Computed values

r2SCAN+rVV10 run on PbFCl-type BaHBr finished: density = 4.85 g/cm3, energy above the convex hull of competing phases = -50 meV per atom, cohesive energy per atom = 3.71 eV/atom; vs measured: density = 4.69 g/cm³ (PbFCl type)
DFT (r2SCAN) run on Li2Cd3PbBi4 (P4/mmm) finished: density = 8.70 g/cm3, energy above the convex hull of competing phases = 171 meV per atom, cohesive energy per atom = 1.87 eV/atom, DOS at E_F = 0.40 per eV per atom
r2SCAN+rVV10 run on GeH2 (Cmcm) finished: density = 3.08 g/cm3, energy above the convex hull of competing phases = 113 meV per atom, cohesive energy per atom = 2.80 eV/atom
DFT (r2SCAN) run on Zn3Mg2Si4As9 (C2) finished: density = 4.25 g/cm3, energy above the convex hull of competing phases = 53 meV per atom, cohesive energy per atom = 3.21 eV/atom, DOS at E_F = 0.23 per eV per atom
DFT (r2SCAN) run on strontium scandium vanadium oxide (Sr2ScVO6) (C2/m) finished: density = 5.00 g/cm3, energy above the convex hull of competing phases = 63 meV per atom, cohesive energy per atom = 6.18 eV/atom
r2SCAN+D4 run on AlPS4 (P-42c) finished: density = 2.12 g/cm3, energy above the convex hull of competing phases = -19 meV per atom
DFT (r2SCAN) run on ordered Sr0.5Ca0.5PdP (P-6m2) finished: density = 5.33 g/cm3, energy above the convex hull of competing phases = 7 meV per atom, cohesive energy per atom = 4.26 eV/atom, DOS at E_F = 0.45 per eV per atom
DFT (r2SCAN) run on KBa intermetallic (P-3m1) finished: density = 2.04 g/cm3, cohesive energy per atom = 1.43 eV/atom
DFT (r2SCAN) run on lithium radium chloride (LiRaCl3) (I4/mcm) finished: density = 4.62 g/cm3, cohesive energy per atom = 3.94 eV/atom
DFT (r2SCAN) run on tetragonal TlSe finished: density = 8.01 g/cm3, energy above the convex hull of competing phases = -14 meV per atom, cohesive energy per atom = 2.68 eV/atom; vs measured: density = 8.2 g/cm³ (tetragonal)
DFT (r2SCAN) run on BaLaO4B (P-6m2) finished: density = 5.27 g/cm3, energy above the convex hull of competing phases = -7 meV per atom, cohesive energy per atom = 6.63 eV/atom
r2SCAN+rVV10 run on Hg2GeSe4 (Pmn2_1) finished: density = 6.90 g/cm3, cohesive energy per atom = 2.61 eV/atom; vs measured: Hg2GeSe4 (low-temperature tetragonal, I-4): density = 7.231 g/cm³ (calculated from lattice parameters, X-ray)
DFT (r2SCAN) run on Zr2Tc intermetallic (I4/mmm) finished: density = 7.84 g/cm3, cohesive energy per atom = 6.17 eV/atom, DOS at E_F = 0.587 per eV per atom
DFT (r2SCAN) run on yttrium scandium boride (YScB4) (P6/mmm) finished: density = 4.43 g/cm3, energy above the convex hull of competing phases = 14 meV per atom, cohesive energy per atom = 6.24 eV/atom, DOS at E_F = 0.29 per eV per atom
DFT-PBE run on ScZrHg intermetallic (I4mm) finished: density = 8.30 g/cm3, energy above the convex hull of competing phases = 35 meV per atom, cohesive energy per atom = 3.76 eV/atom, DOS at E_F = 0.64 per eV per atom
DFT (r2SCAN) run on Cs2LiBiO4 (P21/m) finished: density = 5.10 g/cm3, energy above the convex hull of competing phases = 35 meV per atom, cohesive energy per atom = 3.52 eV/atom
r2SCAN+rVV10 run on 2H-TaS2 (P6_3/mmc) finished: density = 6.96 g/cm3, energy above the convex hull of competing phases = -18 meV per atom, cohesive energy per atom = 6.05 eV/atom; vs measured: density = 6.86 g/cm³ (hexagonal); TaS2 (phase not stated): cohesive energy = 5.87 eV per atom
r2SCAN+rVV10 run on cesium palladium selenide (Cs2PdSe2) (Immm) finished: density = 5.55 g/cm3, energy above the convex hull of competing phases = -35 meV per atom, cohesive energy per atom = 3.36 eV/atom
DFT (r2SCAN) run on calcium gallium silicide (CaGaSi) (P-6m2) finished: density = 3.57 g/cm3, energy above the convex hull of competing phases = 3 meV per atom, cohesive energy per atom = 3.73 eV/atom, DOS at E_F = 0.29 per eV per atom
r2SCAN+rVV10 run on ordered GeTe0.5Se0.5 (P2_1/m) finished: density = 5.60 g/cm3, energy above the convex hull of competing phases = 58 meV per atom, cohesive energy per atom = 3.43 eV/atom
r2SCAN+rVV10 run on AgCNO (Cmcm) finished: density = 4.35 g/cm3, energy above the convex hull of competing phases = 901 meV per atom, cohesive energy per atom = 4.26 eV/atom; vs measured: density = 4.107 g/cm³ (orthorhombic, single crystal, X-ray density, X-ray diffraction)
DFT (r2SCAN) run on Ba4InSn3 (Pmm2) finished: density = 5.22 g/cm3, energy above the convex hull of competing phases = 10 meV per atom, cohesive energy per atom = 3.33 eV/atom, DOS at E_F = 0.41 per eV per atom
r2SCAN+rVV10 run on sodium copper niobium sulfide (NaCu2NbS4) (P-42m) finished: density = 3.25 g/cm3, energy above the convex hull of competing phases = 35 meV per atom, cohesive energy per atom = 4.42 eV/atom
DFT (r2SCAN) run on KInO4H4 (I-4) finished: density = 2.50 g/cm3, energy above the convex hull of competing phases = 118 meV per atom, cohesive energy per atom = 3.69 eV/atom